Calculations on a C atom (in C10H10LaO3; bonded to H, O and 2 C; one of 2 alike) of the adsorbed product of the step O-La(C5H5)2* + O3 → O-La(C5H5)(C5H5O3)* (earlier: LaCp3 binds at O-H and loses Cp as CpH) on hydroxylated α-cristobalite SiO2(101) (single silanols, 4.9 OH/nm²) (coverage 0.61 per nm²) with r2SCAN+rVV10 (remark: the product may have lower forms) yield a bond distance R(C–H) of 1.09 Å, a bond distance R(C–O) of 1.45 Å, a shortest C-C bond distance of 1.49 Å, a longest C–C bond length of 1.57 Å and a height above the topmost non-hydrogen atom of the adsorbate-free surface of 1.3 Å.